PW91 predicts that In5Ag2 (space group #12) has an average DOS within approximately ±0.4 eV of the Fermi level of 0.420 states/eV per atom.
RPBE predicts that a V_Nb⁰ center (site 1 of 3) in NbTaCN (space group #6) (24-atom cell) has an average DOS within approximately ±0.4 eV of the Fermi level of 0.336 states/eV per atom.
r2SCAN meta-GGA gives a N_O center (site 4 of 4) in MoRe3O12 (space group #123) (1 in 24) (remark: doubtful) an average DOS within approximately ±0.4 eV of the Fermi level of 0.199 states/eV per atom.
r2SCAN+SOC predicts that a Sb_Ge center (next to 1 Pb and 3 Si) in PbSiGe2 (space group #160) (1 in 14) has an average DOS within approximately ±0.4 eV of the Fermi level of 0.181 states/eV per atom.
r2SCAN+rVV10 gives a V_Te⁰ center (site 4 of 8) in ordered Mo0.25W0.75Te2 (space group #6) (24-atom cell) an average DOS within approximately ±0.4 eV of the Fermi level of 0.350 states/eV per atom.
DFT (PBEsol) gives L12 PdNi3 (space group #221) an average DOS within approximately ±0.4 eV of the Fermi level of 1.507 states/eV per atom, a spin polarization ratio near the Fermi energy of -62.83 %, a VRH shear modulus G of 95.81 GPa, a VRH Young's modulus of 250.6 GPa, a highest zone-center phonon frequency of the computed cell of 275.7 cm⁻¹ and a largest single-site spin moment (m_max) of 0.710 Bohr magnetons.
DFT (PBE) gives a V_N⁰ center (next to 2 Ta and 4 Ti) in Ta3Ti3C4N2 (space group #99) (48-atom cell) an average DOS within approximately ±0.4 eV of the Fermi level of 0.362 states/eV per atom.
DFT (PBEsol) predicts that a V_Ni⁰ center (site 2 of 2) in Ni4LaNaSi2 (space group #187) (32-atom cell) has an average DOS within approximately ±0.4 eV of the Fermi level of 0.638 states/eV per atom.
DFT-LDA gives Co6MoTa (space group #187) an average DOS within approximately ±0.4 eV of the Fermi level of 0.973 states/eV per atom.
DFT-LDA predicts that TaMo (space group Pm-3m) (remark: doubtful) has an average DOS within approximately ±0.4 eV of the Fermi level of 0.662 states/eV per atom.
TPSS predicts that Nb2VTa3N6 (space group #157) has an average DOS within approximately ±0.4 eV of the Fermi level of 0.159 states/eV per atom and an E_mix (ref. Ta2NbN3 and V2NbN3, both P-62m) of -0.152 meV atom⁻¹.
DFT (PBEsol) gives eta-AuSn4 (space group Ccce) an average DOS within approximately ±0.4 eV of the Fermi level of 0.404 states/eV per atom.
r2SCAN meta-GGA predicts that ordered Hf1.5Zr0.5MoN3 (space group #146) has an average DOS within approximately ±0.4 eV of the Fermi level of 0.434 states/eV per atom.
DFT (PBE) predicts that a Sn_Mo⁰ center in SnAlMo2Ti4 (space group #166) (32-atom cell) has an average DOS within approximately ±0.4 eV of the Fermi level of 0.678 states/eV per atom.
DFT (PBEsol) predicts that a Sn_Ge⁰ center (site 2 of 4) in ordered Sn0.2Ge0.8 (space group #12) (30-atom cell) has an average DOS within approximately ±0.4 eV of the Fermi level of 0.066 states/eV per atom.
optB88-vdW gives a V_As⁰ center in Hf3As2S3 (space group #189) (24-atom cell) (remark: doubtful: the average over energy may be far from the value at the Fermi level itself, and can even change the other way) an average DOS within approximately ±0.4 eV of the Fermi level of 0.228 states/eV per atom.